Within r²SCAN, NiB (nickel monoboride) (I4$_{1}$/amd, no. 141) is found to have a mass per unit volume of 7.292 g/cm³, a ⟨d$_{NN}$⟩ of 1.932 Å, a cell parameter a of 2.939 Å, a c-axis length of 14.66 Å and a shortest distance between nickel and a neighbouring atom of 2.083 Å. As measured, NiB (CrB type, Cmcm) has a density of 7.13 g/cm³. Within r2SCAN+D3(BJ), TiZr$_{2}$Se$_{4}$Te$_{2}$ (C2/m, no. 12) is found to have a mass per unit volume of 5.606 g/cm³, a ⟨d$_{NN}$⟩ of 2.667 Å, a cell parameter a of 14.65 Å, a unit-cell edge length b of 3.762 Å, a c-axis length of 9.010 Å and a conventional unit-cell parameter β of 107.1 °. Within r²SCAN, Y2InSi (Amm2) is found to have a mass per unit volume of 5.318 g/cm³, a ⟨d$_{NN}$⟩ of 2.880 Å, a cell parameter a of 4.094 Å, a unit-cell edge length b of 4.429 Å, a c-axis length of 11.05 Å and a ⟨d$_{NN}$⟩ (Si site, 9-fold coordination) of 3.049 Å. Within r²SCAN, CsKIn2Cl6 (R3) is found to have a mass per unit volume of 3.151 g/cm³, a ⟨d$_{NN}$⟩ of 2.754 Å, a cell parameter a of 7.887 Å, a c-axis length of 18.03 Å, a mean bond length at the K site for 6-fold coordination of 3.291 Å and a mean bond length at the Cs site for 6-fold coordination of 3.604 Å.